C solutes at the symmetric Σ11 (332)[1-10] tilt boundary in fcc Cu, 0.83 solute atoms/nm² by RPBE (remark: the same calculation in r2SCAN missed its lab check) → minimum segregation energy over all sites, relative to the most stable bulk Cu site (negative if bound) -0.64 eV